Q: What does HSE06 give for Ta₄Pd in Fmmm, no. 69?
A: The volume is 17.4 Å^3/atom.

Q: What does PET-OMAD-S (machine-learned potential) give for Ir₂Ag in I4/mmm, no. 139?
A: The volume is 15.0 Å^3/atom.